Computed values

We ran rev-vdW-DF2 on the reaction Ru(EtCp)(dmpd)* → Ru(EtCp)* + dmpd* on Ru(0001) (dmpd: 2,4-dimethylpentadienyl) (remark: this method missed its lab check; only an estimate, as no saddle converged) and found that its energy of the transition state relative to the gas-phase reactant is -0.72 eV.
When the reaction SiI3N(C(CH3)(NCH(CH3)2))(CH(CH3)2)* → iPr-amd* + SiI3* on Ni-terminated δ-Ni2Si(100) (axes b < a < c) (iPr-amd: N,N'-diisopropylacetamidinate) is calculated with optB88-vdW//rev-vdW-DF2 (remark: the same calculation in rev-vdW-DF2 missed its lab check; the path may rise further; only an estimate, as no saddle converged; further bonds break past the saddle), the energy of the transition state relative to the gas-phase reactant is -2.03 eV.
We ran RPBE//rev-vdW-DF2 on the reaction Rh(cod)(Cp)* → Rh(cod)* + (Cp)* on Rh(211) (cod: 1,5-cyclooctadiene) and found that its energy of the transition state relative to the gas-phase reactant is 0.27 eV.
We ran r2SCAN+rVV10//rev-vdW-DF2 on loss of one H from SiH$_3$OC(CH$_3$)(CHC(CH$_3$)(O))* to form SiH$_2$OC(CH$_3$)(CHC(CH$_3$)(O))* and H* on mixed Co/Si-terminated CoSi$_2$(110) (remark: the same calculation in rev-vdW-DF2 missed its lab check; it probably has a faster way to split) and found that its energy of the transition state relative to the gas-phase reactant is -1.85 eV.
We ran optB88-vdW//rev-vdW-DF2 on the reaction Mo((CH3)3CN)2(N(CH3)2)2* → Mo((CH3)3CN)2(CH3NCH2)(N(CH3)2)* + H* on Mo(110) precovered with 11.4 Si per nm² (periodic surface cell of 1.75 square nanometres) (remark: the same calculation in rev-vdW-DF2 missed its lab check on clean surfaces' barriers; the barrier may be too high, as the path starts above the reactants' lowest state) and found that its energy of the transition state relative to the gas-phase reactant is -1.52 eV and its energy of the transition state less that on the clean surface, both relative to the gas is 2.67 eV.
When the dissociation step *Zn(C$_2$H$_5$)Cl → *ZnCl + *C$_2$H$_5$ on the (0001) facet of Co is calculated with r2SCAN+rVV10//rev-vdW-DF2 (remark: the same calculation in rev-vdW-DF2 missed its lab check; only an estimate, as no saddle converged; a reactant or product has no intact minimum), the energy of the transition state relative to the gas-phase reactant is -1.20 eV.
We ran optB88-vdW//rev-vdW-DF2 on CH$_3$CH(CH$_3$)OH* → CH$_3$CH(CH$_2$)OH* + H* on Ir(111) precovered with 11.6 F/nm² (periodic surface cell of 1.03 square nanometres) (remark: the same calculation in rev-vdW-DF2 missed its lab check on clean surfaces' barriers; any barrier to entering the layer is left out) and found that its energy of the transition state relative to the gas-phase reactant is -1.82 eV.
When the reaction cyclo[CH2CH2CH2CH2CH2]* → cyclo[CH2CH2CH2CH2CH]* + H* on Mo/N-terminated β-Mo2N(001) is calculated with RPBE//rev-vdW-DF2, the energy of the transition state relative to the gas-phase reactant is 1.24 eV.
We ran optB88-vdW//rev-vdW-DF2 on the reaction AlH2(Cp)* → AlH2* + (Cp)* on Al-terminated γ-TiAl(110) (remark: the same calculation in rev-vdW-DF2 missed its lab check) and found that its energy of the transition state relative to the gas-phase reactant is -1.46 eV.
When SiF$_3$N(CH$_3$)$_2$* -> SiF$_2$N(CH$_3$)$_2$* + F* on RhSi(011) with the MnP structure, Si-terminated, in the b < a < c setting is calculated with RPBE//rev-vdW-DF2 (remark: the saddle is mainly another motion than the bond's breaking), the energy of the transition state relative to the gas-phase reactant is 0.59 eV.
We ran RPBE//rev-vdW-DF2 on the reaction AlH3(N(CH3)3)* → AlH3* + N(CH3)3* on Al/Ni-terminated NiAl(110) precovered with 8.5 CO per nm² (periodic surface cell of 0.94 square nanometres) (remark: only an estimate, as no saddle converged) and found that its energy of the transition state relative to the gas-phase reactant is 1.45 eV.
When the reaction Hhfac* → hfac* + H* on Cu(111) (Hhfac: hexafluoroacetylacetone (enol), hfac: hexafluoroacetylacetonate) is calculated with RPBE//rev-vdW-DF2, the energy of the transition state relative to the gas-phase reactant is 1.41 eV.